θ-aluminum(III) oxide, F substitutional on O, charge 0, spin 1/2, on the O site with 3 Al at a mean 1.79 Å, about Cs symmetry, nucleus: Al with 6 O at 1.87 to 2.00 Å, 3.35 Å from the atom with the most spin, mean of 2 alike by HSE06 (remark: this charge is never the stable one; the isotropic part lacks core polarization) => principal ²⁷Al hyperfine coupling of smallest magnitude 17.0 MHz, intermediate-magnitude principal value of the ²⁷Al hyperfine tensor 17.1 MHz, ²⁷Al principal hyperfine constant Aii (largest in magnitude) 20.2 MHz
wurtzite AlN (space group P63mc), vacancy of Al next to a vacancy of N, charge -1, spin 1/2, about Cs symmetry, nucleus: Al with 4 N at 1.85 to 1.91 Å, 3.03 Å from the atom with the most spin, mean of 2 alike by HSE06 (remark: the isotropic part lacks core polarization) => principal ²⁷Al hyperfine coupling of smallest magnitude 10.1 MHz, intermediate-magnitude principal value of the ²⁷Al hyperfine tensor 10.1 MHz, ²⁷Al principal hyperfine constant Aii (largest in magnitude) 12.9 MHz